Computed values

At the r2SCAN meta-GGA level, Hg substituting for In in Ag5In in R3m (1 in 4) (remark: doubtful) shows an energy of substitution of 0.00 eV.
According to SOGGA, LaAg4 in Cmcm, orthorhombic has a ΔHf of -0.07 eV atom⁻¹.
According to r2SCAN meta-GGA, a neutral Pt antisite on the Ni site (Pt_Ni) (site 3 of 3) in Fe2Pt3Ni3 in Pmmm, orthorhombic (32-atom supercell) has a density of electronic states g(E) within roughly 0.4 eV on either side of the Fermi level of 0.626 states/eV per atom, a near-EF spin polarization of -56.62 %, a net magnetic moment of the simulation cell (spin only) of 41.23 μ_B and a largest local magnetic moment (spin contribution) of 3.435 μ_B.
According to r2SCAN meta-GGA, Sc4RuRh2Sn in R-3m, rhombohedral has a density of electronic states g(E) within roughly 0.4 eV on either side of the Fermi level of 0.461 states/eV per atom.
At the HSE06 hybrid DFT level, MgHg4STe4(100) in I-4m2, tetragonal (t_film = 4.5 Å) shows a computed energy band gap of 1.56 eV.
According to TM, MnGaAl in P42/mmc, tetragonal has a density of electronic states g(E) within roughly 0.4 eV on either side of the Fermi level of 0.512 states/eV per atom, a near-EF spin polarization of -10.09 % and a largest local magnetic moment (spin contribution) of 1.804 μ_B.
At the HSE06 hybrid DFT level, KLi2AgI4 in Aem2 shows an elastic Debye temperature θD of 87.02 K.
At the HSE06 hybrid DFT level, NaCd4As3(11-20) in R-3m, rhombohedral (t_film = 8.9 Å) shows a computed energy band gap of 0.56 eV.